r2SCAN meta-GGA predicts that NbRh2Al in P4/mmm has a density of states within about 0.2 eV of the Fermi energy of 0.513 states/eV per atom, a ⟨v$_F$⟩ of 6.019 10⁵ m/s, a direction-averaged Drude plasma frequency of 6.361 eV, a free-carrier plasma energy in the ab plane of 6.253 eV, a Drude ħω_p (c-axis component) of 6.571 eV and a ρ$_{0λ}$ averaged over transport directions of 8.408 10⁻¹⁶ Ω m².

r2SCAN+D3(BJ)-ATM gives cuprite red copper oxide ([110]–[001] shear strain: +1.5%) an E(ε) − E(0) of 0.048 meV per atom and a τ$_{shear}$ of 0.081 GPa.